Simulation summary

r2SCAN meta-GGA gives cubic Ag2Ta2O7 (space group No. 227) a DOS(E_F) of 0.31 per eV per atom.

r2SCAN meta-GGA gives monoclinic Ba3AgSi2O8 (space group No. 12) a calculated VBM–CBM gap of 0.50 eV.

r2SCAN meta-GGA predicts that tetragonal Be2GeSiP4 (space group No. 82) has a m_e* of 0.37 m_e.

r2SCAN+rVV10 predicts that orthorhombic La4IrTe3 (space group No. 65) has an imaginary part of the interband dielectric function at 3 eV of 8.6 and an imaginary part of the interband dielectric function at 5 eV of 11.